Simulation summary

Q: What does DFT-r2SCAN give for Sr2Ag4Zn5 (Fmmm)?
A: The formation energy per atom is -0.20 eV per atom.

Task: estimate the r2SCAN shifted to the HSE06 gap result for NaNb2O4(PO4) (P212121).
Answer: long-wavelength refractive index 1.95, high-frequency relative permittivity 3.80, RI at 589 nm 2.01, Δn (long-wavelength limit) 0.085, double refraction for 589 nm light 0.098 and constringence 22

Q: What does r2SCAN+rVV10 give for KSr<sub>3</sub>Br<sub>7</sub> (C2/m, no. 12)?
A: The effective mass of holes in the [101] direction is 1.0 m0, the b-axis hole effective mass is 7.2 m0 and the effective mass of holes in a direction inclined at 15° to [10−1] is 31 m0.

Task: estimate the r2SCAN+rVV10 shifted to the HSE06 gap result for C<sub>12</sub>H<sub>14</sub>CaN<sub>8</sub> (P2<sub>1</sub>/c, no. 14).
Answer: threshold energy for direct absorption of 1 per micrometer 5.41 eV, computed energy difference ΔE (absorption onset minus band gap) 0.20 eV, threshold energy for direct absorption of 10 per micrometer 5.96 eV, absorption coefficient at 589 nm from direct transitions 0.00 per μm and ideal solar cell efficiency η (thickness L = 0.5 μm, direct absorption) 0.0 %

Task: estimate the r2SCAN+rVV10 result for BiInTe (Pnma).
Answer: Pugh's ratio B/G 1.69, longitudinal wave speed c<sub>L</sub> 2.48 km/s, shear sound velocity 1.43 km/s, average sound velocity 1.59 km/s, Debye temperature T<sub>D</sub> 145 K and κ<sub>min</sub> 0.28 W/m·K

Task: estimate the DFT-r2SCAN result for Ag<sub>3</sub>PtRh<sub>3</sub>O<sub>8</sub> (C2/m, no. 12).
Answer: first-neighbor distance r(Pt–O) 2.03 Å, first-neighbor distance r(Rh–O) 2.04 Å and first-neighbor distance r(Ag–O) 2.09 Å

Q: What does r2SCAN+U give for CaBiMn<sub>2</sub>O<sub>6</sub> (Pmn2<sub>1</sub>, no. 31)?
A: The principal component of the electric field gradient at the calcium site is -2.05 ×10²¹ V/m², the asymmetry parameter η of the Ca EFG tensor is 0.39, the Ca quadrupolar coupling magnitude is 2.03 MHz, the highest nuclear quadrupole resonance frequency of calcium is 0.427 MHz, the principal component of the electric field gradient at the bismuth site is -12.7 ×10²¹ V/m² and the asymmetry parameter η of the Bi EFG tensor is 0.04.

Task: estimate the r2SCAN+U+rVV10 result for SrPbMnCl<sub>6</sub> (P-31c, no. 163).
Answer: occupied Cl 3p band centre relative to the VBM -2.11 eV

Q: What does DFT-r2SCAN give for LaSc<sub>2</sub>Zn<sub>9</sub> (R-3m, no. 166)?
A: The interband ε<sub>2</sub> at 3 eV is 13 and the interband ε<sub>2</sub> at 5 eV is 12.

Task: estimate the DFT-r2SCAN result for Sc<sub>5</sub>SbAs<sub>4</sub> (I4/m, no. 87).
Answer: ρλ along the worst axis 52.6 ×10⁻¹⁶ Ω m²

Task: estimate the r2SCAN+U result for GdCr3(BO3)4 (R32).
Answer: B 2p electron count per atom (filled states) 1.0, occupied B 2p band centre relative to the VBM -5.57 eV, O 2p electron count per atom (filled states) 5.0 and occupied O 2p band centre relative to the VBM -3.92 eV

Q: What does DFT-r2SCAN give for USF (P4/nmm, no. 129)?
A: The net magnetization is 0.99 μB per atom.

Task: estimate the DFT-r2SCAN result for VFe4Ni15 (P4/mmm).
Answer: V-3d N(E<sub>F</sub>) per eV per V atom 0.72, Fe-3d N(E<sub>F</sub>) per eV per Fe atom 0.30 and Ni-3d N(E<sub>F</sub>) per eV per Ni atom 0.58

Q: What does DFT-r2SCAN give for Hf<sub>2</sub>RhPt<sub>9</sub> (P4/mmm, no. 123)?
A: The computed band gap is 0.00 eV.

Q: What does DFT-r2SCAN give for SrIr<sub>2</sub>Al<sub>10</sub> (Cmcm, no. 63)?
A: The reflectance at 450 nm is 62 %, the reflectance at 550 nm is 61 %, the reflectance at 633 nm is 60 % and the reflectance at 650 nm is 60 %.

Task: estimate the DFT-r2SCAN result for the 121Sb Mössbauer spectrum of Cu<sub>2</sub>Sb<sub>3</sub> (R-3c, no. 167).
Answer: isomeric shift of Sb referred to InSb -2.19 mm/s, Mössbauer quadrupole coupling of antimony -5.73 mm/s, principal component of the electric field gradient at the antimony site 13.1 ×10²¹ V/m² and asymmetry parameter η of the Sb EFG tensor 0.88